V-Ru-Ga compound VRu2Ga (space group No. 123) | TPSS (remark: doubtful: it includes the strain energy of another functional's geometry) | energy relative to the Fm-3m order 49.95 meV/atom
Nb-Co-Ag compound NbCo2Ag (space group No. 123), P4/mmm order with 33% unlike pairs | RPA@r2SCAN | energy relative to the Fm-3m order -13.13 meV/atom
Sc-Ag-In compound ScAgIn2 (space group No. 123), P4/mmm order with 67% unlike pairs | DFT-PBEsol (remark: doubtful: the cells may differ in a second way, such as a distortion that only some of them made, so their differences needn't come from the stated change) | energy relative to the Fm-3m order -106.1 meV/atom
K2ZrTaN6 (potassium zirconium tantalum nitride) (space group No. 123), P4/mmm order with 67% unlike pairs | optB88-vdW (remark: doubtful: it includes the strain energy of another functional's geometry) | energy relative to the Fm-3m order 11.81 meV/atom
CdHfF6 (space group P4/mmm), P4/mmm order with 33% unlike pairs | r2SCANh (remark: doubtful: it includes the strain energy of another functional's geometry) | energy relative to the Fm-3m order 268.2 meV/atom
Ti-Cu-Al compound TiCu2Al (space group No. 123), P4/mmm order with 67% unlike pairs | SevenNet-l3i5 (machine-learned potential) | energy relative to the Fm-3m order 103.2 meV/atom
Ca6 O2 Si1 Sn1 (space group No. 123), P4/mmm order with 33% unlike pairs | LAK (remark: doubtful: it includes the strain energy of another functional's geometry) | energy relative to the Fm-3m order -6.006 meV/atom
Ir2HgGa (space group P4/mmm) | RPA@r2SCAN | energy relative to the Fm-3m order -137.3 meV/atom
CrPt6Cu (space group P4/mmm), P4/mmm order with 67% unlike pairs | DFT (r2SCAN) (remark: doubtful: it includes the strain energy of another functional's geometry) | energy relative to the Fm-3m order -12.06 meV/atom
In-Fe-Ir compound InFeIr2 (space group No. 123), P4/mmm order with 33% unlike pairs | r2SCAN-L (remark: doubtful: it includes the strain energy of another functional's geometry) | energy relative to the Fm-3m order -13.02 meV/atom
Pb2AlTaO6 (lead aluminum tantalum oxide) (space group No. 123), P4/mmm order with 33% unlike pairs | hybrid DFT (HSE06) | energy relative to the Fm-3m order 7.417 meV/atom
Ta-Ti-W compound TaTiW2 (space group No. 131) | DFT (LDA) (remark: doubtful: it includes the strain energy of another functional's geometry) | energy relative to the Fm-3m order 12.63 meV/atom